First-principles data

| formula | space group | method | electron effective mass [m₀] |
|---|---|---|---|
| CdCsBr2Cl | P4/mmm | LAK | 0.24 |
| V2Ta2PbO11 | R-3m | r2SCAN | 1.04 |